Calculated properties

## As₂SeTe₂ [C2/m, monoclinic]
hybrid DFT (HSE06) results
remark: doubtful: the step to a band edge, which was taken from another method's bands, may not hold here
computed band gap: 0.0 eV
measured: As2SeTe2 (amorphous): optical gap 1.2 eV (absorption gap extrapolated to 0 K)

## Au₂S [Pn-3m, cubic], 1.5 GPa
SevenNet-0+D3(BJ) (machine-learned potential) results
remark: without LO-TO splitting
highest zone-center phonon: 397 cm⁻¹